Calculations on a (001) slab of orthorhombic FeAl5 (Pmma, #51) (13.9 Å thick) with LDA yield a density of states within about 0.2 eV of the Fermi energy of 0.548 states/eV per atom.

Calculations on a film, in (110) orientation, of CaY2Ru (thickness: approx. 10 Å, indexing: ordered cell, substitution: Ba for outermost Ca) with LDA yield a work function φ of 2.86 eV.

Calculations on N substituting for C (next to 3 Si and 1 Ti) in NbTi2Si2C5 (P3m1) (1 in 15) with BEEF-vdW (remark: doubtful: it includes the strain energy of another functional's geometry) yield a ΔE_sub of -1.00 eV.

Calculations on Pb substituting for Al (site 4 of 4) in MnAl5 (P21/m) (1 in 30) with HSE06 yield a density of states within about 0.4 eV of the Fermi energy of 0.323 states/eV per atom.

Calculations on the (110) surface of ZrTa4C5 (I4/mmm) (9.0 Å film) with PBEsol yield a density of states within about 0.2 eV of the Fermi energy of 0.271 states/eV per atom.

With BEEF-vdW, we obtain for a gallium atom occupying a mercury lattice site (Ga_{Hg}) (site 1 of 3) in monoclinic CdHgTe2 (Pm, #6) (1-in-6 replacement) a ΔE_sub of -0.22 eV.

Calculations on a neutral interstitial hydrogen atom (H_{i}) in monoclinic InAl5As5Sb (Cm, #8) (36-atom cell, μi = μi(pure element)) with PBEsol yield a ΔEf of 1.11 eV.

With LDA, we obtain for a film, in (010) orientation, of La2OS2 (thickness: approx. 8 Å, indexing: ordered cell, substitution: Te for outermost S) a calculated minimum vertical band gap of 0.546 eV.

Calculations on monoclinic Fe5Pd (P2/m, #10) with LDA yield a magnetic moment per atom of 2.22 μB per atom.

Calculations on Mo substituting for W (next to 5 S and 1 Te) in W3S4Te2 (Cm) (1 in 9) with HSE06+D3(BJ) (remark: doubtful: it includes the strain energy of another functional's geometry) yield a ΔE_sub of -0.32 eV.

Calculations on an atomically thin sheet of rhombohedral Po3Bi2 (R-3m, #166) (3-layer-thick film) with rev-vdW-DF2 yield an ionization energy of 4.94 eV.

Calculations on a lead atom occupying a tin lattice site (Pb_{Sn}) in trigonal Hf2SnS3Se3 (P3m1, #156) (1-in-4 replacement) with LDA yield a calculated energy separation between the highest filled and lowest empty states of 0.000 eV.

Calculations on LaTi2FeO6 (R3) with r²SCAN yield a unit-cell parameter a of 5.389 angstrom and a c lattice constant of 13.64 angstrom.

With r²SCAN, we obtain for chalcopyrite cadmium tin diarsenide a calculated bandgap energy of 0.00 eV. Measurements on CdSnAs2 (I-42d) find a band gap of 0.26 eV (chalcopyrite, 0 K).

With optB88-vdW, we obtain for W substituting for Zr in Y3ZrO (R-3m) (1 in 7) a density of states within about 0.4 eV of the Fermi energy of 1.086 states/eV per atom.

With HSE06, we obtain for a (0001) slab of hexagonal RhCu3Ga3 (P6_3/m, #176) (10.3 Å thick) (remark: doubtful: it includes the strain energy of another functional's geometry) a surface energy per unit area of 1.01 J/m².

Calculations on an atomically thin sheet of monoclinic ThSe2Cl2 (C2/m, #12) (1 ML) with rVV10 yield a me* of 1.57 m_e.

With PBEsol, we obtain for a (10-11) slab of rhombohedral OsTlO3 (R-3, #148) (9.0 Å thick) an ionization energy of 3.78 eV.

Calculations on the neutral scandium vacancy (V_{Sc}) in tetragonal ScZrRh6 (P4/mmm, #123) (32-atom cell, μi = μi(pure element)) with PET-OMat-S (machine-learned potential) yield a ΔEf of 4.47 eV.

With r²SCAN, we obtain for the (110) surface of Co6Ni3Cu (Amm2) (7.6 Å film) a surface energy per unit area of 2.58 J/m².

Calculations on monoclinic Tl2PbI4 (C2/m, #12) with HSEsol yield a calculated minimum vertical band gap of 2.661 eV.

Calculations on Cl substituting for S (next to 1 Hf and 2 V) in a sheet of Hf2VS4Te2 (1 in 12) with r²SCAN (remark: doubtful) yield a net spin magnetisation per cell of 5.484 μ_B.

With PET-OMAD-S (machine-learned potential), we obtain for the neutral lanthanum vacancy (V_{La}) in rhombohedral La3Y5S8 (R-3m, #166) (32-atom cell, μi = μi(pure element)) a ΔEf of 1.53 eV.

With r²SCAN+SOC, we obtain for the neutral zinc vacancy (V_{Zn}) in monoclinic SrMg8Zn4 (C2/m, #12) (simulation box of 26 atoms) a density of states within about 0.4 eV of the Fermi energy of 0.382 states/eV per atom.